Computed values

Calculations on the gas-phase abstraction ScCp2Cl + GeH3 → ScCp2 + GeH3Cl with collision-limit rate theory on ωB97M-V//ωB97X-D3(BJ) (remark: not checked against measurements; no saddle was found, and the real rate may be far lower) yield a log10 of an upper bound on the reaction probability per collision (100 °C, high-pressure limit) of -10.0, a log10 of an upper bound on the reaction probability per collision (200 °C, high-pressure limit) of -7.9, a log10 of an upper bound on the reaction probability per collision (300 °C, high-pressure limit) of -6.6 and a log10 of an upper bound on the reaction probability per collision (400 °C, high-pressure limit) of -5.7.
With collision-limit rate theory on ωB97M-V//ωB97X-D3(BJ), we obtain for TiH2F2 + AlH3 → TiH3F + AlH2F (gas-phase ligand exchange) (remark: not checked against measurements; no saddle was found, and the real rate may be far lower; the pair may be trapped as a complex) a log10 of an upper bound on the reaction probability per collision (100 °C, high-pressure limit) of -5.5, a log10 of an upper bound on the reaction probability per collision (200 °C, high-pressure limit) of -4.3, a log10 of an upper bound on the reaction probability per collision (300 °C, high-pressure limit) of -3.4 and a log10 of an upper bound on the reaction probability per collision (400 °C, high-pressure limit) of -2.9.
With collision-limit rate theory on ωB97M-V//ωB97X-D3(BJ), we obtain for the gas-phase ligand exchange Al(CH3CH(CH3)O)(CH3)2 + Zn(C2H5)2 → Al(CH3CH(CH3)O)(C2H5)(CH3) + Zn(C2H5)(CH3) (remark: not checked against measurements; no saddle was found, and the real rate may be far lower) a log10 of an upper bound on the reaction probability per collision (100 °C, high-pressure limit) of -0.3, a log10 of an upper bound on the reaction probability per collision (200 °C, high-pressure limit) of -0.4, a log10 of an upper bound on the reaction probability per collision (300 °C, high-pressure limit) of -0.4 and a log10 of an upper bound on the reaction probability per collision (400 °C, high-pressure limit) of -0.4.
With collision-limit rate theory on ωB97M-V//ωB97X-D3(BJ), we obtain for the gas-phase proton-transfer reaction TaH3Cl2 + H2 → TaH4Cl + HCl (remark: this method missed its lab check on rates; no saddle was found, and the real rate may be far lower) a log10 of an upper bound on the reaction probability per collision (100 °C, high-pressure limit) of -25.7, a log10 of an upper bound on the reaction probability per collision (200 °C, high-pressure limit) of -20.1, a log10 of an upper bound on the reaction probability per collision (300 °C, high-pressure limit) of -16.4 and a log10 of an upper bound on the reaction probability per collision (400 °C, high-pressure limit) of -13.8.